First-principles data

We ran r²SCAN+rVV10 on Ga1 La2 Sb1 (space group #63) and found that its Fermi-level density of states is 0.46 per eV per atom.
We ran r²SCAN on C5 Ti8 (space group #166) and found that its Fermi-level density of states is 0.34 per eV per atom.
When Al7 Au2 Mg3 (space group #166) is calculated with r²SCAN, the Fermi-level density of states is 0.30 per eV per atom.
We ran r²SCAN on Ba1 Ca1 Cu1 Si3 (space group #69) and found that its Fermi-level density of states is 0.16 per eV per atom.
We ran r²SCAN on Ir1 Mg2 Ni1 (space group #225) and found that its Fermi-level density of states is 0.40 per eV per atom.
When Bi3 Pd12 Te1 (space group #123) is calculated with r²SCAN, the Fermi-level density of states is 0.75 per eV per atom.
We ran r²SCAN on Ag2 Ge3 Sr3 (space group #63) and found that its Fermi-level density of states is 0.44 per eV per atom.
When Ga7 Ni3 (space group #229) is calculated with r²SCAN, the Fermi-level density of states is 0.21 per eV per atom.
When Ga1 Ni1 Pu1 (space group #189) is calculated with r²SCAN, the Fermi-level density of states is 0.83 per eV per atom.
We ran r²SCAN on Ga3 Ir1 Nb12 (space group #47) and found that its Fermi-level density of states is 0.96 per eV per atom.
When Fe5 Mn2 (space group #2) is calculated with r²SCAN, the Fermi-level density of states is 0.72 per eV per atom.
When Ag3 F10 Fr4 (space group #139) is calculated with r²SCAN, the Fermi-level density of states is 0.22 per eV per atom.
We ran r²SCAN on Ag1 S6 Zr3 (space group #148) and found that its Fermi-level density of states is 0.32 per eV per atom.
When As2 Ni4 Ti1 (space group #136) is calculated with r²SCAN, the Fermi-level density of states is 0.70 per eV per atom.
When Au5 Li4 (space group #139) is calculated with r²SCAN, the Fermi-level density of states is 0.18 per eV per atom.
When Pt1 Te4 V1 (space group #12) is calculated with r²SCAN+rVV10, the Fermi-level density of states is 0.38 per eV per atom.
When Ba2 Bi2 Hg1 (space group #36) is calculated with r²SCAN+rVV10, the Fermi-level density of states is 0.006 per eV per atom.
When Al1 Ba1 Si1 Zn2 (space group #107) is calculated with r²SCAN, the Fermi-level density of states is 0.32 per eV per atom.
We ran r²SCAN on YScMg2 (space group Fm-3m) and found that its Fermi-level density of states is 0.94 per eV per atom.
We ran r²SCAN on Fe1 Mo1 Zr1 (space group #38) and found that its Fermi-level density of states is 0.72 per eV per atom.
We ran r²SCAN on Au1 Ga2 Sn1 Sr1 (space group #44) and found that its Fermi-level density of states is 0.30 per eV per atom.
When La5 Pt1 Zn2 (space group #55) is calculated with r²SCAN, the Fermi-level density of states is 0.90 per eV per atom.
We ran r²SCAN on Au4 Cu1 Mg3 (space group #123) and found that its Fermi-level density of states is 0.27 per eV per atom.
When Ni2RhTe6 (space group P-31m) is calculated with r²SCAN+rVV10, the Fermi-level density of states is 0.40 per eV per atom.
We ran r²SCAN on Au1 Nb2 Ti5 (space group #139) and found that its Fermi-level density of states is 1.11 per eV per atom.
We ran r²SCAN on LaCoAl4 (space group Pmma) and found that its Fermi-level density of states is 0.20 per eV per atom.
We ran r²SCAN on Cr3 Nb2 Ru1 (space group #194) and found that its Fermi-level density of states is 0.98 per eV per atom.
We ran r²SCAN on Th5Os2Au2 (space group Cmce) and found that its Fermi-level density of states is 0.81 per eV per atom.
We ran r²SCAN on Ca3Pd2Ag (space group Cmmm) and found that its Fermi-level density of states is 0.28 per eV per atom.
When Mo3 Ta1 W5 (space group #2) is calculated with r²SCAN, the Fermi-level density of states is 0.37 per eV per atom.
When La2Rh5Ge4 (space group Fmmm) is calculated with r²SCAN, the Fermi-level density of states is 0.48 per eV per atom.
When Au1 Mg3 Rh2 Y3 (space group #189) is calculated with r²SCAN, the Fermi-level density of states is 0.58 per eV per atom.